Calculated properties

| formula | space group | theory | average electron effective mass [m0] |
|---|---|---|---|
| SrCaZnTeO6 | Cm | HSE | 0.38 |
| ordered ZnS0.4Te0.6 | Imm2, #44 | optB88-vdW | 0.10 |